Q: What does HSE06 + transition-state theory with r2SCAN prefactors give for O-site vacancy in amorphous quaternary In–Ga–Zn–O, In:Ga:Zn = 1:1:2 (162-atom supercell, sample 3) (remark: a learned potential made the glass; not checked against measurements)?
A: The E<sub>a</sub> from an Arrhenius fit of the defect diffusivity over 100–400 °C, charge state +2 is 1.54 eV and the log10 D<sub>0</sub> (cm²/s), q = +2, 100–400 °C is 0.1.

Task: estimate the transition-state theory on r2SCAN+rVV10 result for bis(cyclopentadienyl)dimethylhafnium adsorbed on bare Ru(0001) slab (lateral cell area 1.01 nm², under 10 Pa of gas).
Answer: log10 of the equilibrium site occupancy (fraction of sites) by the intact molecule at 250 °C, neglecting reactions 0.0

Q: What does r2SCAN molecular dynamics give for one impact of a neutral 14 eV Ar atom on graphite(0001) (incident at 45° from the normal, on a line that passes 1.42 Å from C at the top and 0.43 Å from C at the top, slab at 0 K) (remark: not checked against measurements; one trajectory, not a mean)?
A: The exit energy of the reflected Ar is 6.04 eV, the percentage of initial kinetic energy retained by the reflected argon is 43.1 %, the Ar reflection angle (from the surface normal) is 59 degrees and the total scattering angle of reflected Ar with respect to the incident beam direction is 76 degrees.

Task: estimate the transition-state theory on r2SCAN+rVV10 result for the reaction O-[C4H12NSi]* + HfCp(NMe2)3 → O-Hf(C5H5)(NMe2)2* + [C4H12NSi]NMe2 (HfCp(NMe2)3 = (cyclopentadienyl)tris(dimethylamido)hafnium) at a full inhibitor layer of bis(dimethylamino)dimethylsilane (bound by SiMe2(NMe2)2 + H* → SiC4H12N* + C2H7N; 2.1 per nm²) on amorphous SiO2 with 4.1 OH per nm² (1.45 nm² cell, gas at 10 Pa) (remark: not checked against measurements; an unconfirmed saddle; one patch of a glass that a learned potential made; the slab has a lower form; with estimated vibrations).
Answer: log₁₀ of the net reaction rate per surface site (s⁻¹) at 150 °C, side reactions ignored -26.9, log₁₀ of the net reaction rate per surface site (s⁻¹) at 250 °C, side reactions ignored -22.8 and log₁₀ of the net reaction rate per surface site (s⁻¹) at 350 °C, side reactions ignored -20.0

Task: estimate the HSE06-D3(BJ)//r2SCAN+rVV10 result for the reaction Mg(CH3COO)* + CH3COOH(g) → Mg(CH3COO)2* + H* (on O) at a top Mg atom (originally bonded to 5 O) on bare MgO(100) (1.41 nm² cell) (remark: not checked against measurements; a state may be metastable).
Answer: ΔE<sub>uptake</sub> of the ligand -0.91 eV

Task: estimate the r2SCAN-D4//ωB97X-D3(BJ) result for the reaction SeHF(g) + e⁻ → SeH⁻(g) + F(g) (remark: not checked against measurements).
Answer: 0 K thermochemical threshold energy 1.14 eV

Q: What does LAK on r2SCAN geometries give for the O atom (of those within 4 Å) whose 1s level changes most at an O vacancy (charge +2) in underdense amorphous InGaZnO<sub>4</sub> of density 4.75 g/cm³ (remark: such values missed their lab check; a learned potential made the glass; some sites aren't minima in HSE06; some sites include a lasting rearrangement of the glass)?
A: The mean absolute nuclear quadrupole coupling constant C_Q of oxygen-17 across the 3 sites bonded to 3 indium and 1 zinc neighbours is 3.40 MHz, the mean absolute nuclear quadrupole coupling constant C_Q of oxygen-17 across the 4 sites bonded to 1 indium and 2 gallium neighbours is 5.44 MHz and the size of the quadrupole coupling C_Q of ¹⁷O (mean over the 5 sites where it's bonded to 1 In, 1 Ga and 1 Zn) is 4.97 MHz.

Task: estimate the transition-state theory with Eckart tunneling on PBE0-D3(BJ)//ωB97X-D3(BJ) result for the gas-phase ligand exchange IrCp(CO)2 + Al(CH3)3 → Ir(CH3)(CO)2 + Al(CH3)2Cp (remark: not checked against measurements; one step's saddle wasn't found in DFT).
Answer: log10 k at 100 °C (high-pressure limit, k in cm³ molecule⁻¹ s⁻¹) -31.0, log10 k at 200 °C (high-pressure limit, k in cm³ molecule⁻¹ s⁻¹) -26.8, log10 k at 300 °C (high-pressure limit, k in cm³ molecule⁻¹ s⁻¹) -24.6 and log10 k at 400 °C (high-pressure limit, k in cm³ molecule⁻¹ s⁻¹) -23.1

Task: estimate the PBEsol on HSE06 geometries result for Ti on Hf's site (charge -1; spin moment 1 μB; at the interface; nearest its centre are Ti at 0.0 Å, O at 1.9 Å and O at 2.0 Å) in a stack of amorphous HfO2 on amorphous SiO2 (remark: atoms' shifts narrowly missed their lab check; one small model of the interface; includes a wider rearrangement of the stack).
Answer: defect-induced initial-state O 1s CLS of a single atom at 1.9 Å from the centre of the defect -0.32 eV, initial-state O 1s core-level shift (CLS) in binding energy due to the defect for a single atom at 2.0 Å from its centre (lower in value of 2 inequivalent sites there) 0.09 eV, defect-induced chemical shift of the oxygen 1s binding energy (initial state, one atom, higher-valued of 2 environments at 2.0 Å from the defect centre) 0.18 eV, defect-induced initial-state O 1s CLS of a single atom at 2.1 Å from the centre of the defect -0.13 eV, defect-induced initial-state O 1s CLS of a single atom at 2.2 Å from the centre of the defect -0.24 eV and defect-induced initial-state O 1s CLS of a single atom at 2.4 Å from the centre of the defect -0.31 eV

Task: estimate the r2SCAN+rVV10//rev-vdW-DF2 result for the surface reaction C5H4(C2H5)* + O* → cyclo[C(CHCH<sub>3</sub>)CHCHCHCH]* + OH* on the (211) facet of Rh (remark: the same calculation in rev-vdW-DF2 missed its lab check; the slab's lower magnetic state isn't used).
Answer: activation energy E<sub>a</sub> (reference: reactants adsorbed separately) 1.09 eV

Q: What does CCSD(T)//ωB97X-D3(BJ) give for CaF⁺ formation from gas-phase CaF<sub>2</sub> (e⁻ + CaF<sub>2</sub> → CaF⁺ + F + 2e⁻) (remark: not checked against measurements)?
A: The 0 K thermochemical threshold energy is 11.89 eV.

Task: estimate the HSE06 on r2SCAN geometries result for an O atom (bonded to 3 Ga; 3.48 Å from the defect) at an O vacancy holding one H (charge +1; as H on metal; the missing O was bonded to 3 Ga; nearest metals Ga at 1.8 Å, Ga at 2.2 Å, Ga at 2.3 Å, Ga at 2.8 Å and Ga at 3.4 Å) in amorphous indium gallium oxide with an atomic In:Ga ratio of 1:5 (remark: such values missed their lab check; a learned potential made the glass).
Answer: C_Q(¹⁷O) 5.23 MHz

Q: What does transition-state theory on ωB97M(2)//PBE0-D3(BJ) give for the gas-phase reaction GeCl3(NEt2) → GeHCl3 + EtN=CHMe (remark: not checked against measurements)?
A: The log10 k∞ (s⁻¹) at 200 °C is -18.1, the log10 k∞ (s⁻¹) at 300 °C is -12.6 and the log10 k∞ (s⁻¹) at 400 °C is -8.8.

Task: estimate the scalar-relativistic r2SCAN result for a free pair of neutral zinc and lead atoms (lowest state identified, spin-unrestricted SCF).
Answer: ⟨S^2⟩ at 2.4 Å separation 2.02

Task: estimate the r2SCAN meta-GGA result for S in place of Si at the (011) twin boundary in C54-phase TiSi<sub>2</sub> (0.88 solutes/nm², a < b < c setting) (remark: not checked against measurements; the solute's site lies off the boundary plane).
Answer: segregation energy at the most favourable site relative to the corresponding bulk TiSi<sub>2</sub> site, negative if bound 0.05 eV

Q: What does LC-ωPBE-D3(BJ)/SMD//B3LYP-D4 give for the hydrolysis of the Si–H bond of the silicon cluster model Si(SiH<sub>3</sub>)F<sub>2</sub>-H in water (in neat water with 3 additional explicit waters, associative route) (remark: this method missed its lab check)?
A: The Gibbs free energy barrier at 25 °C (largest rise from the reactants or any preceding minimum) is 64.8 kJ/mol and the log10 k (Eyring, per bond, k in s⁻¹, 25 °C, pure water) is 1.4.